Simulation summary

r2SCAN predicts that InW2O6 [Ima2] has a V/N of 15.3 Å³ per atom.
r2SCAN gives the BaRhPdInPb(101) surface [P4/nmm] a surface energy per unit area of 0.83 J m⁻².
r2SCAN gives the Hf18Si11N22(0001) surface [P-62m] a r2SCAN molecular adsorption energy of H2O of -0.17 eV.
r²SCAN+rVV10 predicts that the AgTaS3(021) surface [Cmcm] (remark: perhaps lowered by a distortion) has a surface energy per unit area of 0.52 J m⁻².